Calculated properties

Formula, Symmetry, Method, Result
MgMnInCl5, C2/c, r²SCAN+U+rVV10, volume 26.0 Å³ per atom
KSeO2Cl, P21/m, r2SCAN meta-GGA, electron DOS effective mass 2.6 mₑ; effective conduction band density of states (300 K) 1e+20 per cm³; energy difference between the first and second conduction bands 0.01 eV; effective mass (holes) 1.0 mₑ; density-of-states mass md* for holes 3.9 mₑ; effective density of states for holes at room temperature 2e+20 per cm³
Pd3Cu3Zn2, "Pmmm, orthorhombic", r2SCAN meta-GGA, average interband ε₂ between 800 and 2500 nm 27
NbMn3Rh4, P4/mmm, r2SCAN meta-GGA, "absorption cross section per particle volume (C_abs/V) for a small sphere immersed in water, 400 to 700 nm 11 μm²/μm³; absorption cross section per particle volume (C_abs/V) for a small sphere immersed in water, 700 to 1350 nm 3.0 μm²/μm³"
Mg6CoVO8, "P4/mmm, tetragonal", r²SCAN+U, n(Co 3d) per atom summed over filled states 7.2; occupied Co 3d band center relative to the valence band maximum -4.62 eV; n(V 3d) per atom summed over filled states 3.6; occupied V 3d band center relative to the valence band maximum -1.33 eV; n(O 2p) per atom summed over filled states 5.4; occupied O 2p band center relative to the valence band maximum -5.29 eV
BaMnO2I, "Cmcm, orthorhombic", r²SCAN+U+rVV10 shifted to the HSE06 gap, direct-transition absorption onset at α = 1 × 10⁴ cm⁻¹ 4.07 eV; calculated blueshift of the absorption onset from the bandgap 0.16 eV; direct-transition absorption onset at α = 10 × 10⁴ cm⁻¹ 4.95 eV; α_direct at λ = 589 nm 0.00 per μm; ideal PCE at 0.5 μm absorber thickness (direct transitions only) 0.0 %
K3Zn2HF6, "I4/mmm, tetragonal", r2SCAN meta-GGA, hull distance 28 meV per atom; E_coh 3.58 eV per atom; density ρ 3.53 g/cm³
ThRe4P2, Cmmm, r2SCAN meta-GGA, ħω_p 2.86 eV; rms Fermi velocity ⟨v_F²⟩^(1/2) 4.32 ×10⁵ m/s; resistivity–mean free path product (ρλ) 27.5 ×10⁻¹⁶ Ω m²; smallest intraband plasma frequency 1.79 eV; ħω_p (max) 3.31 eV; ρλ along the most favorable axis 19.5 ×10⁻¹⁶ Ω m²
HfTiGe, "I4/mmm, tetragonal", r2SCAN meta-GGA, calculated band gap with SOC 0.00 eV
ScZrSeS, "R3m, rhombohedral", r2SCAN meta-GGA, density of states at the Fermi energy 0.79 per eV per atom
CaAu2GaAl, "P4/nmm, tetragonal", r2SCAN meta-GGA, density of states at the Fermi energy 0.39 per eV per atom
Pd2HfIn, "P4/mmm, tetragonal", r2SCAN meta-GGA, reflection dip wavelength λ_dip 420 nm; reflectance R(λ_dip) 35 %
Y2Mg2Cu3, C2/m, r2SCAN meta-GGA, avg. Bader charge (Y) 1.33 e; avg. Bader charge (Mg) 1.40 e; avg. Bader charge (Cu) -1.82 e
MgNi4Au, "F-43m, cubic", r2SCAN meta-GGA, Ni atomic magnetic moment μ(Ni) 0.49 μB
TaNbGe, "Fmmm, orthorhombic", r2SCAN meta-GGA, reflectivity at 450 nm 52 %; reflectivity at 550 nm 54 %; reflectivity at 633 nm 55 %; reflectivity at 650 nm 54 %
CaAg2GeF8, "P2/m, monoclinic", r2SCAN meta-GGA, shear modulus G 12.6 GPa; Young's modulus 33.5 GPa; lateral contraction ratio ν 0.32; density ρ 4.51 g/cm³; bulk modulus B 23.6 GPa; universal anisotropy index A^U 2.8
Pd5Zn2, "C2/c, monoclinic", r2SCAN meta-GGA, "ħω_p (intraband, unscreened) 3.93 eV; lowest unscreened intraband plasma energy over electric-field directions 3.53 eV; LSPR quality factor −ε′/ε″ (λ = 633 nm) 0.41; total solar absorptance of an opaque surface 35 %; T_lum (film thickness 10 nm) 24 %; width of the photon-energy range with hyperbolic dispersion 0.00 eV"
Hf2PdSi2, P4/mbm, r2SCAN meta-GGA, worst-axis ρ0λ 35.3 ×10⁻¹⁶ Ω m²
PbTcO4F, "C2/m, monoclinic", r²SCAN+rVV10, in-plane me* 3.4 mₑ; electron DOS effective mass 2.6 mₑ; effective conduction band density of states (300 K) 1.1e+20 per cm³; energy difference between the first and second conduction bands 0.25 eV; effective mass (holes) 1.4 mₑ; hole effective mass parallel to the layers 1.3 mₑ
CsPb2BiBr8, "P2/m, monoclinic", r²SCAN + spin-orbit coupling, valence-band spin splitting 0.00 meV; valence-band spin-splitting coefficient α 0.00 eV Å; CB spin splitting 0.00 meV; linear spin-splitting coefficient of the conduction band 0.00 eV Å
IF3, Pnma, r²SCAN+rVV10, NN I–F separation 1.89 Å
TlBiBr4, "C2/c, monoclinic", r2SCAN meta-GGA, band gap Eg neglecting spin-orbit coupling (r2SCAN) 3.01 eV
CsSmSnS3, "P21/m, monoclinic", r²SCAN+rVV10 shifted to the HSE06 gap, 589 nm refractive index along an indicatrix axis inclined at 5° to a 2.41; principal refractive index at 589 nm (axis nearly normal to the ab plane) 2.39; refractive index for 589 nm light polarised parallel to the b-axis 3.06
HfNbCu, "P4/nmm, tetragonal", r2SCAN meta-GGA, Hf-5d N(EF) per eV per Hf atom 0.83; Nb-4d N(EF) per eV per Nb atom 0.98; Cu-3d N(EF) per eV per Cu atom 0.069